Computed values

amorphous SiO2 with 4.1 OH per nm², MoF6 adsorbed on a full inhibitor layer of (dimethylamino)trimethylsilane (bound by SiMe3(NMe2) + H* → SiC3H9* + C2H7N; 2.8 per nm²), less one molecule per cell,, 1.45 nm² cell by rev-vdW-DF2//r²SCAN+rVV10 (remark: not checked against measurements; one patch of a glass that a learned potential made; the slab has a lower form) -> molecular E_ads, negative for exothermic adsorption -0.32 eV
bare W(110) slab, tricarbonyl(trimethylenemethane)ruthenium adsorbed, 1.13 nm² surface unit cell by rev-vdW-DF2//r²SCAN+rVV10 (remark: this method missed its lab check on desorption; the adsorbed molecule has a nearly broken bond) -> molecular E_ads, negative for exothermic adsorption -5.33 eV
bare Ru(0001), (ethylcyclopentadienyl)(pyrrolyl)ruthenium adsorbed on a full inhibitor layer of bis(dimethylamino)dimethylsilane (bound by SiMe2(NMe2)2 → SiC6H17N2* + ½ H2; 1.9 per nm²), 1.57 nm² cell by optB88-vdW//r²SCAN+rVV10 (remark: not checked against measurements; it binds more strongly between the inhibitors) -> molecular E_ads, negative for exothermic adsorption -0.89 eV
amorphous HfO2 with 6.7×10¹⁴ OH/cm², aniline adsorbed, 1.19 nm² surface unit cell by ωB97M-V//r²SCAN+rVV10 (remark: not checked against measurements; one patch of a glass that a learned potential made) -> molecular E_ads, negative for exothermic adsorption -1.50 eV